First-principles data

Crystal  Symmetry  System  Method  Density of states within about 0.2 eV of the Fermi energy [states/eV per atom]
copper dialuminide  No. 63  on the lattice of RhAl2  DFT-LDA  0.365